Calculated properties

Within PET-MAD-S 1.6 (machine-learned potential), InGaN2 (space group P-4m2) is found to have a ΔE vs. R3m order of -31.96 meV/atom.
Within DFT (PBE), ordered ZnS0.5Se0.5 (space group #216) is found to have a ΔE vs. R3m order of 0.096 meV/atom.
ordered AlP0.5Sb0.5 (space group #115) (Pm ordered phase, 67% dissimilar pairs) was studied in DFT (PBEsol), where its ΔE vs. R3m order equals -14.94 meV/atom.
Al2NP (space group #46) was studied in r2SCAN meta-GGA (remark: doubtful: it includes the strain energy of another functional's geometry), where its ΔE vs. R3m order equals -30.39 meV/atom.
Within GFN1-xTB (tight binding), ordered Ga0.5Al0.5P (space group #46) is found to have a ΔE vs. R3m order of -1.918 meV/atom.
ordered GaP0.5Sb0.5 (space group #115) was studied in DFT (PBE), where its ΔE vs. R3m order equals -10.57 meV/atom.
Within DFT (PBE), Y3Sc4N7 (space group #166) (R-3m ordered phase, 43% dissimilar pairs) is found to have a ΔE vs. R3m order of -1.321 meV/atom.
Within MACE-MPA-0 (machine-learned potential), Cs4SnTeS3 (space group #8) (Cm ordered phase, 50% dissimilar pairs) is found to have a ΔE vs. R3m order of -1.007 meV/atom.
PbSnSTe (space group #8) was studied in WC (remark: doubtful: it includes the strain energy of another functional's geometry), where its ΔE vs. R3m order equals 0.452 meV/atom.
Within r2SCAN meta-GGA, CuPt-ordered GaAs0.5Sb0.5 (space group #160) (Pm ordered phase, 50% dissimilar pairs) (remark: doubtful: it includes the strain energy of another functional's geometry) is found to have a ΔE vs. R3m order of -0.002 meV/atom.
CuAu-I Ga0.5Al0.5As was studied in revPBE (remark: doubtful: it includes the strain energy of another functional's geometry), where its ΔE vs. R3m order equals 0.805 meV/atom.
YScIn2N4 (space group R-3m) (R-3m order with 0% unlike pairs) was studied in DFT-LDA (remark: doubtful: it includes the strain energy of another functional's geometry), where its ΔE vs. R3m order equals 1.692 meV/atom.
ordered InP0.5As0.5 (space group #46) was studied in LAK (remark: doubtful: it includes the strain energy of another functional's geometry), where its ΔE vs. R3m order equals -0.404 meV/atom.
Within DFT (PBEsol), ZnSnN2 (space group Ima2) (remark: doubtful: it includes the strain energy of another functional's geometry) is found to have a ΔE vs. R3m order of -47.54 meV/atom.
Within DFT (PBE), HfNbCN (space group #11) (remark: doubtful: it includes the strain energy of another functional's geometry) is found to have a ΔE vs. R3m order of -7.446 meV/atom.
lithium gallium diselenide (LiGaSe2) (space group #160) (Pm ordered phase, 50% dissimilar pairs) was studied in revPBE+D3(BJ), where its ΔE vs. R3m order equals 0.000 meV/atom.
B2NP (space group #8) was studied in HSEsol (remark: doubtful: it includes the strain energy of another functional's geometry), where its ΔE vs. R3m order equals -9.878 meV/atom.
Within GFN1-xTB (tight binding), GaAl3As3Sb (space group #46) is found to have a ΔE vs. R3m order of 0.149 meV/atom.
Within GFN1-xTB (tight binding), ordered In0.5Al0.5P (space group #46) is found to have a ΔE vs. R3m order of 1.342 meV/atom.
TiSiC2 (space group #8) (Pm ordered phase, 50% dissimilar pairs) was studied in PET-OMAD-S (machine-learned potential), where its ΔE vs. R3m order equals -0.189 meV/atom.
Within DFT (PBEsol), Sr2SeSO2 (space group #6) (remark: doubtful: the cells may differ in a second way, such as a distortion that only some of them made, so their differences needn't come from the stated change) is found to have a ΔE vs. R3m order of -28.39 meV/atom.
CuAu-ordered Ga0.5Al0.5N (space group #115) was studied in DFT (PBEsol), where its ΔE vs. R3m order equals -2.808 meV/atom.
Within MACE-MPA-0+D3(BJ) (machine-learned potential), Cs2CdSeSO6 (space group #166) (R-3m ordered phase, 100% dissimilar pairs) is found to have a ΔE vs. R3m order of 0.327 meV/atom.
Within DFT-LDA, TaSSe (space group #5) (remark: doubtful: it includes the strain energy of another functional's geometry) is found to have a ΔE vs. R3m order of -6.834 meV/atom.
MoSiC2 (space group #46) was studied in DFT-LDA (remark: doubtful: it includes the strain energy of another functional's geometry), where its ΔE vs. R3m order equals 62.30 meV/atom.
Within SevenNet-l3i5+D3(BJ) (machine-learned potential), Al2CO (space group P-4m2) is found to have a ΔE vs. R3m order of -142.0 meV/atom.
Within DFT (PBE), ordered GaP0.5As0.5 (space group #216) (remark: doubtful: it includes the strain energy of another functional's geometry) is found to have a ΔE vs. R3m order of -0.016 meV/atom.
Within bond-order (force field), ordered CdSe0.5Te0.5 (space group #216) is found to have a ΔE vs. R3m order of -0.889 meV/atom.
ordered Cd0.5Hg0.5S (space group #216) was studied in Stillinger-Weber (force field), where its ΔE vs. R3m order equals 0.003 meV/atom.